single Si adatom on clean MgO(100)
functional: transition-state theory on HSE06//r2SCAN+rVV10 with r2SCAN+rVV10's prefactor
remark: the same calculation in r2SCAN+rVV10 missed its lab check on barriers; assumes that the spin changes freely along the path
Γ_hop per path in the easiest direction at 25 °C: 0.00080 s⁻¹
Γ_hop per path in the easiest direction at 100 °C: 1.0 s⁻¹
Γ_hop per path in the easiest direction at 250 °C: 3400 s⁻¹
Γ_hop per path in the easiest direction at 400 °C: 310000 s⁻¹

single Si adatom supported on a WS₂ monolayer sheet
functional: transition-state theory on rev-vdW-DF2 with r2SCAN+rVV10's prefactor
remark: the same calculation in r2SCAN+rVV10 missed its lab check on barriers; assumes that the spin changes freely along the path
Γ_hop per path in the easiest direction at 25 °C: 1.3e+07 s⁻¹
Γ_hop per path in the easiest direction at 100 °C: 1.3e+08 s⁻¹
Γ_hop per path in the easiest direction at 250 °C: 1.7e+09 s⁻¹
Γ_hop per path in the easiest direction at 400 °C: 7.4e+09 s⁻¹

one Ni adatom on strained Ti(0001) (ε_xx = ε_yy = +3%)
functional: transition-state theory on PBEsol
remark: not checked against measurements; the adatom is metastable, as it's lower once it enters or rearranges the surface
Γ_hop per path in the easiest direction at 25 °C: 1.4e+09 s⁻¹
Γ_hop per path in the easiest direction at 100 °C: 6.7e+09 s⁻¹
Γ_hop per path in the easiest direction at 250 °C: 4e+10 s⁻¹
Γ_hop per path in the easiest direction at 400 °C: 1.1e+11 s⁻¹

one Al adatom on the Mo(110) surface biaxially compressed by 1.5%
functional: transition-state theory on PBEsol with r2SCAN+rVV10's prefactor
remark: not checked against measurements
Γ_hop per path in the easiest direction at 25 °C: 75000 s⁻¹
Γ_hop per path in the easiest direction at 100 °C: 2.7e+06 s⁻¹
Γ_hop per path in the easiest direction at 250 °C: 1.6e+08 s⁻¹
Γ_hop per path in the easiest direction at 400 °C: 1.6e+09 s⁻¹

single Al adatom supported on a WSe₂ monolayer sheet
functional: transition-state theory on PBEsol with r2SCAN+rVV10's prefactor
remark: the same calculation in r2SCAN+rVV10 missed its lab check on barriers; the program warned about an electronic state
Γ_hop per path in the easiest direction at 25 °C: 4.2e+08 s⁻¹
Γ_hop per path in the easiest direction at 100 °C: 2.6e+09 s⁻¹
Γ_hop per path in the easiest direction at 250 °C: 2.1e+10 s⁻¹
Γ_hop per path in the easiest direction at 400 °C: 6.8e+10 s⁻¹

a single Cu adatom on Au(111) under 3% of biaxial tension
functional: transition-state theory on PBEsol with r2SCAN+rVV10's prefactor
remark: not checked against measurements; only a scale, as the barrier is under 3 kT
Γ_hop per path in the easiest direction at 250 °C: 2.1e+11 s⁻¹
Γ_hop per path in the easiest direction at 400 °C: 3.7e+11 s⁻¹

single W adatom on Cu(111) with 0.25 ML Zr substituted into the top layer
functional: transition-state theory on RPBE with r2SCAN+rVV10's prefactor
remark: not checked against measurements; the adatom is metastable, as it's lower once it enters or rearranges the surface; the added element's arrangement is assumed
Γ_hop per path in the easiest direction at 25 °C: 1.4e+10 s⁻¹
Γ_hop per path in the easiest direction at 100 °C: 3.4e+10 s⁻¹

single Cr adatom on clean GaN(10-10)
functional: transition-state theory on PBEsol with r2SCAN+rVV10's prefactor
remark: the same calculation in r2SCAN+rVV10 missed its lab check on barriers; the adatom is metastable, as it's lower once it enters or rearranges the surface; assumes that the spin changes freely along the path; the prefactor is assumed, and may be tenfold off
Γ_hop per path in the easiest direction at 25 °C: 8.6e+06 s⁻¹
Γ_hop per path in the easiest direction at 100 °C: 1.4e+08 s⁻¹
Γ_hop per path in the easiest direction at 250 °C: 3.3e+09 s⁻¹
Γ_hop per path in the easiest direction at 400 °C: 1.9e+10 s⁻¹

single Cu adatom on Al(111) with 0.25 ML W substituted into the top layer
functional: transition-state theory on RPBE with r2SCAN+rVV10's prefactor
remark: not checked against measurements; the adatom is metastable, as it's lower once it enters or rearranges the surface; the added element's arrangement is assumed
Γ_hop per path in the easiest direction at 25 °C: 3.3e+06 s⁻¹
Γ_hop per path in the easiest direction at 100 °C: 4.7e+07 s⁻¹
Γ_hop per path in the easiest direction at 250 °C: 9.9e+08 s⁻¹
Γ_hop per path in the easiest direction at 400 °C: 5.3e+09 s⁻¹

sodium adatom on graphene
functional: transition-state theory on r2SCAN+rVV10
remark: this method missed its lab check on barriers
Γ_hop per path in the easiest direction at 25 °C: 1.2e+11 s⁻¹
Γ_hop per path in the easiest direction at 100 °C: 2.7e+11 s⁻¹

single Y adatom on TiN(111) with 1 ML of O occupying the sites of the next N layer
functional: transition-state theory on rev-vdW-DF2 with r2SCAN+rVV10's prefactor
remark: the same calculation in r2SCAN+rVV10 missed its lab check on barriers; an idealized termination
Γ_hop per path in the easiest direction at 25 °C: 0.066 s⁻¹
Γ_hop per path in the easiest direction at 100 °C: 42 s⁻¹
Γ_hop per path in the easiest direction at 250 °C: 67000 s⁻¹
Γ_hop per path in the easiest direction at 400 °C: 4e+06 s⁻¹

Al/anatase TiO₂(101) (single adatom, bare surface)
functional: transition-state theory on PBEsol with r2SCAN+rVV10's prefactor
remark: the same calculation in r2SCAN+rVV10 missed its lab check on barriers; the adatom is metastable, as it's lower once it enters or rearranges the surface; it lies within the top layers, so is no ordinary adatom
Γ_hop per path in the easiest direction at 25 °C: 1.8e-16 s⁻¹
Γ_hop per path in the easiest direction at 100 °C: 1.6e-10 s⁻¹
Γ_hop per path in the easiest direction at 250 °C: 0.0010 s⁻¹
Γ_hop per path in the easiest direction at 400 °C: 6.3 s⁻¹

isolated Zr adatom on the bare Si–O–Si-reconstructed α-quartz SiO₂(0001) slab
functional: transition-state theory on r2SCAN+rVV10
remark: this method missed its lab check on barriers; the search for paths was incomplete
Γ_hop per path in the easiest direction at 25 °C: 1.9e+10 s⁻¹
Γ_hop per path in the easiest direction at 100 °C: 5.4e+10 s⁻¹

single F adatom on clean NiAl(110)
functional: transition-state theory on rev-vdW-DF2 with r2SCAN+rVV10's prefactor
remark: the same calculation in r2SCAN+rVV10 missed its lab check on barriers
Γ_hop per path in the easiest direction at 25 °C: 7.5e+10 s⁻¹

single Pt adatom on Cu_1ML/Pt(111) (pseudomorphic)
functional: transition-state theory on PBEsol
remark: not checked against measurements; the added element's arrangement is assumed; the prefactor is assumed, and may be tenfold off
Γ_hop per path in the easiest direction at 25 °C: 4.6e+10 s⁻¹
Γ_hop per path in the easiest direction at 100 °C: 1.5e+11 s⁻¹

a single W adatom on two layers of pseudomorphic Mo on Ru(0001)
functional: transition-state theory on PBEsol
remark: not checked against measurements; the adatom is partly embedded, or the surface buckles under it; the added element's arrangement is assumed; the prefactor is assumed, and may be tenfold off
Γ_hop per path in the easiest direction at 25 °C: 3.1e+06 s⁻¹
Γ_hop per path in the easiest direction at 100 °C: 7.1e+07 s⁻¹
Γ_hop per path in the easiest direction at 250 °C: 2.8e+09 s⁻¹
Γ_hop per path in the easiest direction at 400 °C: 2.3e+10 s⁻¹